r2SCAN on HSE06 geometries predicts that Ca_Hf–Cu_i in monoclinic HfO2 (charge +2, spin 1/2, about C1 symmetry, nucleus: O with 3 Hf at 2.02 to 2.11 Å, 4.91 Å from the atom with the most spin) (remark: in a test radical the isotropic part was over 25% off the all-electron value) has an a_iso(¹⁷O) of -5.28 MHz and an anisotropic ¹⁷O hyperfine coupling constant b (A∥ = a + 2b) of -5.36 MHz.
HSE06 hybrid DFT gives Ag on Hf's site in HfZrO4 (Pc) (polar orthorhombic phase, Hf and Zr in alternate (001) planes, charge -2, spin 1/2, about C1 symmetry, nucleus: O with 1 Hf at 2.06 Å, 1 Zr at 2.06 Å and 1 Ag at 2.10 Å, 2.1 Å from the atom with the most spin) an a_iso(¹⁷O) of -60.1 MHz, an anisotropic ¹⁷O hyperfine coupling constant b (A∥ = a + 2b) of -21.4 MHz, a quadrupolar coupling constant χ of oxygen-17 of -3.57 MHz, an EFG asymmetry parameter η of 0.63, a spin density integrated over the atom's Voronoi cell of 0.128 electrons and a Ns↑ − Ns↓ in the atom's PAW sphere of 0.008 electrons.
HSE06 hybrid DFT gives La_Al–Zr_Al in corundum (Al2O3) (charge -1, spin 1, about C1 symmetry, nucleus: O with 3 Al at 1.82 to 2.02 Å and 1 La at 2.42 Å, 3.35 Å from the atom with the most spin) an a_iso(¹⁷O) of -6.02 MHz, an anisotropic ¹⁷O hyperfine coupling constant b (A∥ = a + 2b) of -1.52 MHz, a quadrupolar coupling constant χ of oxygen-17 of 3.31 MHz, an EFG asymmetry parameter η of 0.56, a spin density integrated over the atom's Voronoi cell of 0.045 electrons and a Ns↑ − Ns↓ in the atom's PAW sphere of 0.001 electrons.
DD-PBE0 on HSE06 geometries predicts that Ga_Zr–Sc_Zr in monoclinic ZrO2 (charge -1, spin 1/2, about C1 symmetry, nucleus: O with 1 Ga at 1.92 Å and 2 Zr at 2.03 to 2.15 Å, 2.73 Å from the atom with the most spin) (remark: this charge is never the stable one) has an a_iso(¹⁷O) of -3.64 MHz, an anisotropic ¹⁷O hyperfine coupling constant b (A∥ = a + 2b) of -3.91 MHz, a quadrupolar coupling constant χ of oxygen-17 of -2.27 MHz and a spin density integrated over the atom's Voronoi cell of 0.020 electrons.